First-principles data

Formula & Symmetry & Functional & Net magnetic moment [μB/atom] \\
\hline
La2MnN2 & I4/mmm & r2SCAN & 0.00 \\
BiSc$_2$F$_3$ & #38 & r2SCAN+rVV10 & 0.00 \\
LuFe$_2$CrO$_6$ & #146 & r2SCAN+U & 0.30 \\
Cu$_3$ZnFe$_8$O$_{16}$ & #1 & r2SCAN+U & 0.61 \\
SrAl2S4 & I-4 & r2SCAN & 0.00 \\
CrRhS$_3$ & #11 & r2SCAN+rVV10 & 0.00 \\
Mg$_5$Be$_7$As$_8$ & #156 & r2SCAN+rVV10 & 0.00 \\
Rh2As & P4/nmm & r2SCAN & 0.00 \\